Computed values

tetragonal CoPt(001) on top of cubic RbGeI3(100) was studied in r2SCAN+rVV10 with HSE06 band edges (remark: this method failed a lab check: a barrier's change between two metals on one substrate), where its n-type Schottky barrier height equals 0.06 eV and its p-type Schottky barrier height equals 0.29 eV.

Within r2SCAN+rVV10 with HSE06 band edges, tetragonal Nb5Te4(110) on top of rhombohedral Ga2O3(01-12) (remark: this method failed a lab check: a barrier's change between two metals on one substrate) is found to have an n-type Schottky barrier height of 0.55 eV and a p-type Schottky barrier height of 4.09 eV.

Within r2SCAN+rVV10 with HSE06 band edges, cubic LaZn(110) on top of β-BaB2O4(11-20) (remark: this method failed a lab check: a barrier's change between two metals on one substrate) is found to have an n-type Schottky barrier height of 1.16 eV and a p-type Schottky barrier height of 5.57 eV.

Within r2SCAN+rVV10 with HSE06 band edges, Pd(111) on MgO(110) is found to have an n-type Schottky barrier height of 3.53 eV.

Within r2SCAN+rVV10 with HSE06 band edges, tetragonal WSi2(110) on top of trigonal Pr2O3(0001) (remark: this method failed a lab check: a barrier's change between two metals on one substrate; 4f levels left out) is found to have an n-type Schottky barrier height of 1.26 eV and a p-type Schottky barrier height of 3.93 eV.

Within r2SCAN+rVV10 with HSE06 band edges, monolayer PdSe2 on NbN(100) (remark: the sheet didn't stay whole; this method failed a lab check: a barrier's change between two contacts, against spectra) is found to have an n-type Schottky barrier height of 0.766 eV and a p-type Schottky barrier height of 1.479 eV.

Within r2SCAN+rVV10 with HSE06 band edges, oP10-CrB4(100) on top of perovskite SrBiO3(011) (remark: this method failed a lab check: a barrier's change between two metals on one substrate) is found to have an n-type Schottky barrier height of 0.03 eV and a p-type Schottky barrier height of 1.06 eV.

NbRh3 on a β-Ga2O3(100) substrate was studied in r2SCAN with HSE06 band edges (remark: this method failed its lab check), where its n-type Schottky barrier height equals 0.69 eV and its p-type Schottky barrier height equals 3.49 eV.

MgEr on a β-Ga2O3(100) substrate was studied in r2SCAN with HSE06 band edges (remark: this method failed its lab check; 4f levels left out), where its n-type Schottky barrier height equals 0.06 eV and its p-type Schottky barrier height equals 4.13 eV.

Ccce AuSn4(010) on P-4m2 InGaSb2(100) [zincblende (110)] was studied in r2SCAN+rVV10 with HSE06 band edges (remark: this method failed a lab check: a barrier's change between two metals on one substrate), where its n-type Schottky barrier height equals 0.12 eV and its p-type Schottky barrier height equals 0.00 eV.

Cr3Si on InAlAs2(110) was studied in r2SCAN with HSE06 band edges (remark: this method failed a lab check: a barrier's change between two contacts on one III–V crystal; this method failed a lab check: a barrier's change between two nitrides or other such compounds on Si or Ge), where its n-type Schottky barrier height equals 0.19 eV and its p-type Schottky barrier height equals 1.17 eV.

ScCu2Ga on a Ge(001) substrate was studied in r2SCAN with HSE06 band edges (remark: this method failed its lab check), where its n-type Schottky barrier height equals 0.29 eV and its p-type Schottky barrier height equals 0.36 eV.

Within r2SCAN with HSE06 band edges, Ti2AlN on AlGaN2(000-1) (remark: this method failed its lab check) is found to have an n-type Schottky barrier height of 0.08 eV and a p-type Schottky barrier height of 4.10 eV.

Within r2SCAN with HSE06 band edges, ZrNi2Ga on a Ge(111) substrate (remark: this method failed its lab check) is found to have an n-type Schottky barrier height of 0.18 eV and a p-type Schottky barrier height of 0.47 eV.

Ni4B3 on a ZnS(110) substrate was studied in r2SCAN with HSE06 band edges (remark: this method failed its lab check), where its n-type Schottky barrier height equals 1.35 eV and its p-type Schottky barrier height equals 2.01 eV.

ScSi on a Si(001) substrate, with Ga segregated at the interface was studied in r2SCAN with HSE06 band edges (remark: this method failed its lab check), where its n-type Schottky barrier height equals 0.42 eV and its p-type Schottky barrier height equals 0.69 eV.